DFT results

At the SevenNet-l3i5+D3(BJ) (machine-learned potential) level, ordered Si0.5Ge0.5SSe (space group Imma, No. 74) (remark: doubtful: it relaxed to a cell whose proportions differ from the given one's by over 8%) shows a bulk modulus of 16 GPa.
At the PET-OMat-S (machine-learned potential) level, ordered In0.8Ga0.2Sb (space group I-4, No. 82) shows a bulk modulus of 38 GPa.
According to PBEsol, YTi2Ge2 (space group I4/mmm, No. 139) has a bulk modulus of 105 GPa.
At the Stillinger-Weber (force field) level, Zn6TeS4Se (space group Cm) shows a bulk modulus of 82 GPa.
At the MACE-MPA-0 (machine-learned potential) level, Sc2NiPd (space group P4/mmm, No. 123) shows a bulk modulus of 104 GPa.
According to PBEsol, WSe3 (space group Im-3, No. 204) has a bulk modulus of 90 GPa.
At the HSE06 level, Sc2ZrGa (space group P4/mmm, No. 123) shows a bulk modulus of 81 GPa.
At the PBEsol level, Ru4Zn3NiP4 (space group P-43m, No. 215) shows a bulk modulus of 194 GPa.
At the PBEsol level, AuMgBi (space group R-3m) shows a bulk modulus of 69 GPa.
According to PET-MAD-S 1.6 (machine-learned potential), CaRu2Ga3 (space group P6/mmm, No. 191) has a bulk modulus of 116 GPa.
According to PET-OMAD-S (machine-learned potential), Ag3BiSe4 (space group P-43m, No. 215) has a bulk modulus of 53 GPa.
At the SG4 level, Pd2Cd3 (space group P-3m1, No. 164) shows a bulk modulus of 101 GPa.
In the lab, CaF2 (Fm-3m) shows a bulk modulus of 83 GPa (fluorite). At the PBEsol level, CaF2 (space group Fm-3m, No. 225) (initial space group: Immm) shows a bulk modulus of 87 GPa.
At the PET-OMAD-S (machine-learned potential) level, ordered Zn0.2Cd0.8Se (space group I-4, No. 82) shows a bulk modulus of 54 GPa.
At the PBEsol level, MgRhAgGa (space group F-43m, No. 216) shows a bulk modulus of 130 GPa.
According to PBEsol, MgHg2S3 (space group P3m1, No. 156) has a bulk modulus of 59 GPa.
At the PBEsol level, CrSbF6 (space group R-3, No. 148) shows a bulk modulus of 13 GPa.
According to BEEF-vdW, KAuF6 (space group R-3, No. 148) has a bulk modulus of 20 GPa.
At the SevenNet-0 (machine-learned potential) level, Ba2MgSi (space group Amm2) shows a bulk modulus of 27 GPa.
At the PET-OMat-S (machine-learned potential) level, Sc2Ni2Ge (space group Immm, No. 71) shows a bulk modulus of 112 GPa.
According to PET-OMat-S (machine-learned potential), In4BAs4Sb (space group R3m, No. 160) has a bulk modulus of 49 GPa.
At the PBEsol level, CaCu2In (space group Pmma, No. 51) shows a bulk modulus of 67 GPa.
According to PBEsol, Cu2CdSiSe4 (space group I-42m, No. 121) has a bulk modulus of 70 GPa.
According to MACE-MPA-0 (machine-learned potential), LaRh2Pt3 (space group Cmmm) has a bulk modulus of 181 GPa.